First-principles data

PET-MAD-S 1.6 (machine-learned potential) gives Ta6CN5 (space group Amm2) a shear modulus (Hill average) of 166.8 GPa, a Young's modulus (Hill average) of 415.5 GPa, a highest zone-centre vibration of the computed cell of 737.6 cm⁻¹, an energy of mixing from TaN and TaC in the P-62m structure of -20.06 meV/atom, a Poisson's ratio (Hill average) of 0.245 and a longitudinal speed of sound in a polycrystal of 5.949 km/s.
PET-OMat-S (machine-learned potential) predicts that Al$_{2}$ZrSi (space group #139) has a shear modulus (Hill average) of 69.48 GPa, a Young's modulus (Hill average) of 173.1 GPa, an elastic constant C11 of 214.3 GPa, an elastic constant C12 of 104.6 GPa, an elastic constant C13 of 44.94 GPa and an elastic constant C33 of 208.8 GPa.
PBEsol+D3(BJ) predicts that Al$_{2}$TeSe$_{4}$ (space group #87) has a shear modulus (Hill average) of 28.21 GPa, a Young's modulus (Hill average) of 67.37 GPa, an elastic constant C11 of 76.36 GPa, an elastic constant C12 of 9.00 GPa, an elastic constant C13 of 14.90 GPa and an elastic constant C33 of 104.9 GPa.
GFN1-xTB (tight binding) predicts that Al$_{3}$Ga$_{3}$SbP$_{2}$As$_{3}$ (space group #8) has a shear modulus (Hill average) of 28.48 GPa, a Young's modulus (Hill average) of 73.83 GPa, a highest zone-centre vibration of the computed cell of 374.8 cm⁻¹, a Poisson's ratio (Hill average) of 0.296, a Vickers hardness (empirical estimate) of 4.300 GPa and a longitudinal speed of sound in a polycrystal of 4.838 km/s.
PET-MAD-S 1.6 (machine-learned potential) predicts that LaBa$_{3}$S$_{4}$ (space group #13) has a shear modulus (Hill average) of 27.54 GPa, a Young's modulus (Hill average) of 70.16 GPa, a Poisson's ratio (Hill average) of 0.274, a longitudinal speed of sound in a polycrystal of 4.383 km/s, a transverse speed of sound in a polycrystal of 2.446 km/s and an elastic Debye temperature of 259.1 K.
PET-OMAD-S (machine-learned potential) predicts that Au$_{3}$GaY$_{4}$ (space group #8) has a shear modulus (Hill average) of 24.92 GPa, a Young's modulus (Hill average) of 67.58 GPa, a highest zone-centre vibration of the computed cell of 185.6 cm⁻¹, a Poisson's ratio (Hill average) of 0.356, a longitudinal speed of sound in a polycrystal of 3.486 km/s and a transverse speed of sound in a polycrystal of 1.648 km/s.
PET-OMat-S (machine-learned potential) gives TiNb$_{3}$Hf$_{2}$C$_{6}$ (space group #12) a shear modulus (Hill average) of 173.7 GPa, a Young's modulus (Hill average) of 425.2 GPa, a Poisson's ratio (Hill average) of 0.224, a longitudinal speed of sound in a polycrystal of 7.354 km/s, a transverse speed of sound in a polycrystal of 4.386 km/s and an elastic Debye temperature of 638.8 K.
SevenNet-l3i5 (machine-learned potential) gives CrTa$_{5}$ (space group #65) a shear modulus (Hill average) of 36.68 GPa, a Young's modulus (Hill average) of 103.6 GPa, a Poisson's ratio (Hill average) of 0.412, a longitudinal speed of sound in a polycrystal of 4.029 km/s, a transverse speed of sound in a polycrystal of 1.556 km/s and an elastic Debye temperature of 202.4 K.
PET-OMat-S (machine-learned potential) gives Ir$_{4}$YGe$_{6}$ (space group #121) a shear modulus (Hill average) of 61.96 GPa, a Young's modulus (Hill average) of 162.9 GPa, an elastic constant C11 of 251.1 GPa, an elastic constant C12 of 84.75 GPa, an elastic constant C13 of 89.00 GPa and an elastic constant C33 of 291.2 GPa.
SevenNet-l3i5 (machine-learned potential) gives SnPb$_{4}$Te$_{5}$ (space group #71) a shear modulus (Hill average) of 21.71 GPa, a Young's modulus (Hill average) of 54.93 GPa, a Poisson's ratio (Hill average) of 0.265, a longitudinal speed of sound in a polycrystal of 3.001 km/s, a transverse speed of sound in a polycrystal of 1.697 km/s and an elastic Debye temperature of 171.9 K.
SevenNet-0 (machine-learned potential) gives Mn2FePdNi2 (space group P4mm) (remark: doubtful: it relaxed to a cell whose proportions differ from the given one's by over 8%) a shear modulus (Hill average) of 60.07 GPa, a Young's modulus (Hill average) of 158.5 GPa, an elastic constant C11 of 204.9 GPa, an elastic constant C12 of 74.82 GPa, an elastic constant C13 of 138.2 GPa and an elastic constant C33 of 258.6 GPa.
SevenNet-l3i5 (machine-learned potential) gives La2PdAgGe2 (space group P-6m2) a shear modulus (Hill average) of 27.40 GPa, a Young's modulus (Hill average) of 73.03 GPa, an elastic constant C11 of 135.7 GPa, an elastic constant C12 of 79.18 GPa, an elastic constant C13 of 49.69 GPa and an elastic constant C33 of 74.64 GPa.
MACE-MPA-0 (machine-learned potential) gives NiCoMoSi$_{3}$ (space group #6) a shear modulus (Hill average) of 56.35 GPa, a Young's modulus (Hill average) of 152.9 GPa, a highest zone-centre vibration of the computed cell of 355.4 cm⁻¹, an energy of mixing from MoNi2Si3 and MoCo2Si3 in the R3m structure of -5.898 meV/atom, a Poisson's ratio (Hill average) of 0.357 and a longitudinal speed of sound in a polycrystal of 6.516 km/s.
MACE-MPA-0 (machine-learned potential) gives SrBaCl$_{4}$ (space group #166) a shear modulus (Hill average) of 11.50 GPa, a Young's modulus (Hill average) of 30.55 GPa, an elastic constant C11 of 44.32 GPa, an elastic constant C12 of 21.15 GPa, an elastic constant C13 of 24.05 GPa and an elastic constant C33 of 38.80 GPa.
MACE-MPA-0 (machine-learned potential) gives Al$_{8}$Mo$_{2}$W (space group #12) a shear modulus (Hill average) of 89.91 GPa, a Young's modulus (Hill average) of 225.4 GPa, a Poisson's ratio (Hill average) of 0.254, a longitudinal speed of sound in a polycrystal of 6.699 km/s, a transverse speed of sound in a polycrystal of 3.849 km/s and an elastic Debye temperature of 519.4 K.
rVV10 gives Sn$_{2}$HfS$_{3}$Se$_{3}$ (space group #146) a shear modulus (Hill average) of 15.75 GPa, a Young's modulus (Hill average) of 40.89 GPa, an elastic constant C11 of 94.23 GPa, an elastic constant C12 of 35.30 GPa and an elastic constant C13 of 15.94 GPa.
PET-OMAD-S (machine-learned potential) predicts that zirconium disilicide (ZrSi$_{2}$) (space group #11) has a shear modulus (Hill average) of 93.69 GPa, a Young's modulus (Hill average) of 225.4 GPa, a Poisson's ratio (Hill average) of 0.203, a longitudinal speed of sound in a polycrystal of 7.087 km/s, a transverse speed of sound in a polycrystal of 4.327 km/s and an elastic Debye temperature of 561.0 K. As measured, ZrSi2 (Cmcm) has a Young's modulus of 234.8 GPa (ceramic, 293 K, hot pressed, grain size 20-30 um), a Poisson's ratio of 0.22 and a Debye temperature of 678 K.
SevenNet-0 (machine-learned potential) gives Ga$_{6}$YLa$_{2}$ (space group #166) a shear modulus (Hill average) of 18.51 GPa, a Young's modulus (Hill average) of 50.97 GPa, a highest zone-centre vibration of the computed cell of 231.3 cm⁻¹, an energy of mixing from LaGa2 and YGa2 in the P6/mmm structure of 5.863 meV/atom, a Poisson's ratio (Hill average) of 0.377 and a longitudinal speed of sound in a polycrystal of 3.868 km/s.
PET-MAD-S 1.6 (machine-learned potential) predicts that In$_{6}$Rh$_{4}$La (space group #121) has a shear modulus (Hill average) of 39.52 GPa, a Young's modulus (Hill average) of 105.3 GPa, an elastic constant C11 of 165.9 GPa, an elastic constant C12 of 63.96 GPa, an elastic constant C13 of 73.02 GPa and an elastic constant C33 of 188.6 GPa.
DFT-PBEsol predicts that SnTiSr$_{2}$O$_{6}$ (space group #225) has a shear modulus (Hill average) of 100.1 GPa, a Young's modulus (Hill average) of 251.3 GPa, a Poisson's ratio (Hill average) of 0.256, a longitudinal speed of sound in a polycrystal of 7.263 km/s, a transverse speed of sound in a polycrystal of 4.162 km/s and an elastic Debye temperature of 591.8 K.
PET-MAD-S 1.6+D3(BJ) (machine-learned potential) predicts that TlHg$_{2}$CsTeSe$_{3}$ (space group #1) has a shear modulus (Hill average) of 7.95 GPa, a Young's modulus (Hill average) of 20.36 GPa, a highest zone-centre vibration of the computed cell of 237.6 cm⁻¹, an energy of mixing from CsHg2TlTe4 and CsHg2TlSe4 in the I222 structure of 3.923 meV/atom, a Poisson's ratio (Hill average) of 0.280 and a longitudinal speed of sound in a polycrystal of 2.019 km/s.
PET-MAD-S 1.6 (machine-learned potential) predicts that Mg3Zn5CdSe9 (space group P31m) has a shear modulus (Hill average) of 23.13 GPa, a Young's modulus (Hill average) of 60.71 GPa, a highest zone-centre vibration of the computed cell of 314.1 cm⁻¹, an energy of mixing from MgCd2Se3 and MgZn2Se3 in the P3m1 structure of 1.701 meV/atom, a Poisson's ratio (Hill average) of 0.312 and a longitudinal speed of sound in a polycrystal of 4.293 km/s.
MACE-MPA-0 (machine-learned potential) gives Ni$_{4}$Pt$_{8}$VTa$_{3}$ (space group #23) a shear modulus (Hill average) of 102.3 GPa, a Young's modulus (Hill average) of 271.4 GPa, a highest zone-centre vibration of the computed cell of 203.5 cm⁻¹, an energy of mixing from TaPt2Ni and VPt2Ni in the I-4m2 structure of 10.33 meV/atom, a Poisson's ratio (Hill average) of 0.326 and a longitudinal speed of sound in a polycrystal of 4.840 km/s.
MACE-MPA-0 (machine-learned potential) predicts that Nb3Mo13 (space group Pm-3m) has a shear modulus (Hill average) of 105.6 GPa, a Young's modulus (Hill average) of 283.5 GPa, an elastic constant C11 of 527.5 GPa, an elastic constant C12 of 187.5 GPa, an elastic constant C44 of 75.95 GPa and a Poisson's ratio (Hill average) of 0.343.